DFT results

HSE06 on r2SCAN geometries gives an H atom (of a hydroxyl; nearest O at 0.994 and 1.73 Å; its O has In at 2.14 Å (which has 5 O), In at 2.20 Å (6 O), Zn at 2.47 Å (5 O)) at interstitial H (charge +1; as a hydroxyl; nearest metals In at 2.5 Å, In at 2.7 Å, In at 2.7 Å, Zn at 2.8 Å and Zn at 3.0 Å) in a-InGaZnO (In:Ga:Zn = 5:1:6) (remark: such values missed their lab check, which had only other elements; a learned potential made the glass) a quadrupole coupling C_Q of ²H of 0.207 MHz and a field-gradient asymmetry η of 0.09.
PBEsol (partly with r2SCAN force constants) + T-matrix and Boltzmann transport predicts that Mo on the Zn site in B4 zinc monoxide (charge +4, no free-carrier scattering, averaged over directions) (remark: the same calculation in r2SCAN missed its lab check on dopants that give free carriers; the defect's scattering is probably a little low; the change in the bonds probably reaches beyond the atoms calculated; rough, as a distortion around the defect is nearly unstable) has a threshold defect concentration (lowering the lattice thermal conductivity at 300 K by 10%) of 2.1e+18 cm⁻³ and a threshold defect concentration (lowering the lattice thermal conductivity at 300 K by 50%) of 4.4e+19 cm⁻³.
PBE0-D3(BJ)//ωB97X-D3(BJ) predicts that electron-impact ion-pair formation from gas-phase InF3 giving InF2⁺ and F⁻ (remark: not checked against measurements) has a thermochemical threshold energy at 0 K of 10.00 eV.
RPBE//r2SCAN+rVV10 gives the reaction C3H10NSi* + H2 → C3H11NSi + H* at a full inhibitor layer of hexamethyldisilazane (bound by SiMe3(NHSiMe3) → SiC3H10N* + SiC3H9*; 1.3 per nm²) on clean Mo(110) (1.54 nm² cell) (remark: r2SCAN+rVV10 missed its lab check on layers' densities and losses; a barrierless path may exist; a higher saddle may lie on the way) a transition-state energy (relative to the separated reactants) of 0.50 eV and a largest barrier from a minimum on the path itself of 1.68 eV.
DFT (PBEsol) gives rocksalt MgO with 3 Mg replaced by Be in a supercell of 16 formula units (lowest arrangement found, stress-free, space group Cm, pseudocubic axes a ≤ b ≤ c, single domain at 0 K and fixed strain) (remark: the same calculation in r2SCAN+rVV10 missed its lab check; r2SCAN+rVV10 misses the rise in permittivity seen in real (Be,Mg)O films) a lowest principal static permittivity of 9.25, a middle principal static permittivity of 9.60 and a highest principal static permittivity of 10.1.
DFT (PBEsol) predicts that the band of the antisymmetric Hf-O stretch of O bonded to three Hf (mixed with the Hf-F stretch of F bonded to Hf; skeletal bend at Hf bonded to F and five O; one mode per cell) on a-HfO2 with an areal F density of 6.7 atoms nm⁻² (1.2 nm² cell) (remark: not checked against measurements; one small patch, and a learned potential made the glass; rough, from few k-points) has an infrared intensity (per cell, summed over both in-plane directions) of 220 km/mol.
DFT (r2SCAN) gives an O vacancy (charge +1; the missing O was bonded to 1 In and 2 Ga; nearest metals Ga at 1.8 Å, Ga at 1.8 Å, In at 2.3 Å, Zn at 3.1 Å and Ga at 3.4 Å) in a-InGaZnO (In:Ga:Zn = 1:1:2) (remark: not checked against measurements; a learned potential made the glass; this form is never the stable one in HSE06) a standard deviation of the whole ESR pattern from In, Ga and H hyperfine splittings of 39.8 mT, a standard deviation of the whole ESR pattern from In, Ga and H hyperfine splittings (without the nucleus that adds most) of 19.1 mT and a participation ratio of the spin (as a share of a cell of about 160 atoms) of 0.066.
r2SCAN+rVV10 gives scandium-doped wurtzite GaN (33.3% of cation sites) ((0001) film at +2% biaxial strain, one quasi-random Ga32Sc16N48 cell, uniform polarization reversal through the layered hexagonal structure) a spontaneous polarization (half the charge switched along c) of 105.3 μC/cm², a mean travel of the anions relative to the cations of 1.049 Å and an effective charge of an anion over its travel of -3.12 e.
ωB97M-V//ωB97X-D3(BJ) predicts that gaseous MoBr4 (name: molybdenum tetrabromide) has a change in the cation's energy on relaxing from the neutral's geometry of -0.14 eV and a change in the anion's energy on relaxing from the neutral's geometry of -0.71 eV.
transition-state theory on HSE06-D3(BJ)//r2SCAN+rVV10 gives the reaction Ru(PhEt)(Et-chd) → Ru(PhEt)* + Et-chd (Ru(PhEt)(Et-chd) = (1-ethyl-1,4-cyclohexadiene)(ethylbenzene)ruthenium) on amorphous Ta2O5 with 4.7×10¹⁴ OH/cm² (1.27 nm² cell, gas at 10 Pa) (remark: r2SCAN+rVV10 missed its lab check on sticking probabilities; a lower path may exist; a structure isn't fully relaxed; one patch of a glass that a learned potential made; the saddle may be that of another motion; the slab has a lower form; with estimated vibrations) a log10 of the net rate per site in s⁻¹, ignoring competing reactions (150 °C) of -22.5, a log10 of the net rate per site in s⁻¹, ignoring competing reactions (250 °C) of -16.0, a log10 of the net rate per site in s⁻¹, ignoring competing reactions (350 °C) of -13.2 and a log10 of the net rate per site in s⁻¹, ignoring competing reactions (450 °C) of -11.8.
r2SCAN on r2SCAN+rVV10 geometries gives a Cl atom (bonded to Si of the surface) of reacted Si(nPr)Cl3 (split into C3H7Cl2Si (on O) and Cl (on Si)) on dried non-crystalline SiO2 with strained, surface-exposed Si and free OH at an areal density of 1.4 nm⁻² (coverage 0.69 per nm²) (remark: one small patch, and a learned potential made the glass; the surface is metastable, as it has a lower form; other products may be lower) a Bader charge of Cl (ground state) of -0.76 e, a Bader charge of Cl (with the core hole, counting its charge) of 0.04 e and an adsorbate's gain of Bader electrons with the core hole (which overstates the charge transfer) of 0.18.
ωB97X-D3(BJ) gives the gas-phase reaction Mo(cyclo[CH2CHCHCHCHCHCH])(CO)2 + Si(NH2)4 → MoH(cyclo[CH2CHCHCHCHCHCH])(NHSi(NH2)3)(CO)2 (second reactant: a molecular model of an amino group; surface modeled: silicon nitride) a reaction entropy at 298 K and 1 bar of -179.8 J/(mol K) and a zero-point contribution to the reaction enthalpy of -2.2 kJ/mol.
DFT (r2SCAN) gives nickel monoaluminide [Pm-3m, No. 221] (under a constant hydrostatic pressure of 8 GPa, in tension along [111], other stresses relaxed, stress and strain counted from the hydrostatic state) (remark: past the first instability in r2SCAN) a transverse strain (along [1-10], at 30% tensile strain) of -6.1 % and a transverse strain (along [1-10], at 32.5% tensile strain) of -6.6 %.
r2SCAN+rVV10 predicts that the band of the N-H stretch of weakly hydrogen-bonded NH bonded to two Si (2 modes per cell) at the reacting site before the step Mo(CO)6 → Mo(CO)5* + CO on β-Si3N4(0001) with NH2 and NH coverages of 6.0 and 6.0 nm⁻² (1.5 nm² cell) has a mean length of the stretching bonds of 1.021 Å, a Cartesian force constant between the bond's two atoms (along the bond) of 38.1 eV/Å² and a hydrogen-bond length from H to N of 2.24 Å.
optB88-vdW//rev-vdW-DF2 gives ScI3(a) → ScI2(a) + I(a) on Al3Sc(111)-Al/Sc (remark: the same calculation in rev-vdW-DF2 missed its lab check) an activation barrier from the adsorbed reactant of 0.71 eV and an energy of the transition state relative to the gas-phase reactant of -2.94 eV.
DFT (PBEsol) predicts that the band of the symmetric Ge-H stretch of GeH3 bonded to Ge (2 modes per cell) at the reacting site after the step Ge2H6(g) → GeH3* + GeH3* (at neighbouring atoms of two dimers in one row (bare Ge and bare Ge)) on Si(001)-(2×1):H surface (termination intact outside the sites involved) (2.4 nm² cell) (remark: the product may have lower forms) has a mean length of the stretching bonds of 1.537 Å.